Simulation summary

CrMoO6, two-dimensional crystal, biaxially strained in plane by +0.5% by LDA+U => orientationally averaged effective hole mass (harmonic average) 1.089 m₀, elastic strain energy 0.161 meV/atom, average in-plane stress (tensile positive) 0.657 N/m
CdNiCl4, sheet by PBE => electron affinity χ 5.4 eV